Simulation summary

formula & symmetry & system & method & remark & result \\
\hline
MgSnF6 & R-3 & (11-20) surface, 5.3 Å film & HSE06 & - & mean distance to the nearest neighbour 1.914 Å; distance between the film's outermost nuclei 6.090 Å; shortest distance between two atoms 1.867 Å \\
CrFeCo2 & I-4m2 & (100) surface, 6.9 Å film & PBEsol & doubtful & mean distance to the nearest neighbour 2.387 Å; distance between the film's outermost nuclei 5.237 Å; shortest distance between two atoms 2.359 Å \\
(1 1 0)-oriented Fe5Pt4Pd surface & P2/m & 6.9 Å film & PBEsol & - & mean distance to the nearest neighbour 2.545 Å; distance between the film's outermost nuclei 6.226 Å; shortest distance between two atoms 2.487 Å \\
VO2 & P-1 & (010) surface, 10.0 Å film & r²SCAN & - & mean distance to the nearest neighbour 1.742 Å; distance between the film's outermost nuclei 8.930 Å; shortest distance between two atoms 1.660 Å \\
(0 1 0)-oriented thallium fluoride surface & Pmmn & 17.8 Å film & HSE06 & - & mean distance to the nearest neighbour 2.509 Å; distance between the film's outermost nuclei 15.21 Å; shortest distance between two atoms 2.461 Å \\
(10-10)-oriented Mg3Y4Bi surface & R-3m & 7.7 Å film & r²SCAN & - & mean distance to the nearest neighbour 3.180 Å; distance between the film's outermost nuclei 6.682 Å; shortest distance between two atoms 3.086 Å \\
WReS3Se & Cm & 2D sheet, 2 layers & r2SCAN+D3(BJ) & - & mean distance to the nearest neighbour 2.403 Å; height between the outermost atoms 9.675 Å; mean spacing of the layers 6.304 Å \\
Au2Cu3Al2 & C2/m & (001) surface, 6.3 Å film & r²SCAN & - & mean distance to the nearest neighbour 2.539 Å; distance between the film's outermost nuclei 4.746 Å; shortest distance between two atoms 2.493 Å \\
(0 0 1)-oriented HfTi2Sb surface & Cmcm & 7.8 Å film & r²SCAN & - & mean distance to the nearest neighbour 2.790 Å; distance between the film's outermost nuclei 6.538 Å; shortest distance between two atoms 2.660 Å \\
(1 0 0)-oriented Y2ZrP3 surface & I4/mmm & 5.8 Å film & r²SCAN & - & mean distance to the nearest neighbour 2.670 Å; distance between the film's outermost nuclei 4.163 Å; shortest distance between two atoms 2.555 Å \\
(1 0 0)-oriented Ta8Ru surface & I4/mmm & 9.7 Å film & r²SCAN & - & mean distance to the nearest neighbour 2.728 Å; distance between the film's outermost nuclei 7.901 Å; shortest distance between two atoms 2.664 Å \\
(1 1 0)-oriented Hf2Pt2GaBi surface & I-42d & 6.7 Å film & r²SCAN & - & mean distance to the nearest neighbour 2.632 Å; distance between the film's outermost nuclei 5.204 Å; shortest distance between two atoms 2.551 Å \\
(1 0 0)-oriented Nb2Pd surface & I4/mcm & 12.6 Å film & r²SCAN & - & mean distance to the nearest neighbour 2.588 Å; distance between the film's outermost nuclei 10.40 Å; shortest distance between two atoms 2.472 Å \\
(0 1 0)-oriented ordered Ga0.8Al0.2P0.8Sb0.2 surface & Cm & 5.9 Å film & HSE06 & - & mean distance to the nearest neighbour 2.373 Å; distance between the film's outermost nuclei 4.873 Å; shortest distance between two atoms 2.312 Å \\
(0 1 0)-oriented anticotunnite lithium sulfide surface & - & 7.5 Å film & HSE06 & - & mean distance to the nearest neighbour 2.337 Å; distance between the film's outermost nuclei 6.082 Å; shortest distance between two atoms 2.302 Å \\
ScIrGa & Pnma & (001) surface, 15.0 Å film & r²SCAN & - & mean distance to the nearest neighbour 2.559 Å; distance between the film's outermost nuclei 14.05 Å; shortest distance between two atoms 2.422 Å \\